Calculated properties

DFT-PBE run on cubic LiMgPdHg in F-43m, #216, (110) slab, thickness t = 4.6 Å finished: E_vac − E_F = 3.71 eV
DFT-PBEsol run on Ti2NbN3 in C2/m, (100) surface, 6.5 Å film finished: E_vac − E_F = 2.93 eV
DFT-PBE run on aluminum arsenide, slab model of the (001) surface, around 8 Å in thickness finished: E_vac − E_F = 4.83 eV
DFT-PBE run on VAlO3 in R-3, (0001) surface, 13.6 Å film finished: E_vac − E_F = 3.09 eV